First-principles data

Formula & Theory & Remark & Calculated energy gap including band tails [eV] \\
\hline
amorphous 67.5SiO2·22.5Al2O3·9.9Y2O3 & HSE06 hybrid DFT & a learned potential made the glass & 5.554 \\
amorphous Si0.63La0.27Sc0.1O1.32N0.33 & r2SCAN meta-GGA & a learned potential made the glass & 3.444 \\